Calculated properties

[DFT (PBE)] AsSSe2Tl3 [Cm], +1.6% uniaxial strain along [001]: lowest optical phonon at the zone centre (negative if imaginary) = 23.37 cm⁻¹
[MACE-MPA-0 (machine-learned potential)] sodium gold telluride (NaAuTe) [P63/mmc]: lowest optical phonon at the zone centre (negative if imaginary) = 14.37 cm⁻¹
[PET-OMat-S (machine-learned potential)] molybdenum carbide (MoC2) [P6222]: lowest optical phonon at the zone centre (negative if imaginary) = -528.2 cm⁻¹
[PET-OMAD-S (machine-learned potential)] ordered In0.5Ga0.5N [P3m1], at 6 GPa: lowest optical phonon at the zone centre (negative if imaginary) = 94.43 cm⁻¹
[DFT (PBEsol)] Pt2P [Fm-3m]: lowest optical phonon at the zone centre (negative if imaginary) = 125.8 cm⁻¹
[SevenNet-l3i5 (machine-learned potential)] BrF6Na [R-3]: lowest optical phonon at the zone centre (negative if imaginary) = -45.04 cm⁻¹
[r2SCAN+rVV10] CdS (cadmium(II) sulfide) [P63/mmc]: lowest optical phonon at the zone centre (negative if imaginary) = 62.96 cm⁻¹
[PET-OMat-S (machine-learned potential)] wurtzite LiBr [P63mc]: lowest optical phonon at the zone centre (negative if imaginary) = 46.66 cm⁻¹
[CHGNet 0.3.0+D3(BJ) (machine-learned potential)] Cd2SeS [P-4m2], +2% uniaxial strain along [100], other dimensions held: lowest optical phonon at the zone centre (negative if imaginary) = 50.23 cm⁻¹
[DFT (PBE)] InSe (indium(II) selenide), 2D sheet, +1% biaxial strain in its plane: lowest optical phonon at the zone centre (negative if imaginary) = 36.67 cm⁻¹
[AM05] fluorite-type CoSi2 [Fm-3m]: lowest optical phonon at the zone centre (negative if imaginary) = 346.3 cm⁻¹
[DFT (PBE)] intermetallic Mg5Hg [P2/m]: lowest optical phonon at the zone centre (negative if imaginary) = 31.91 cm⁻¹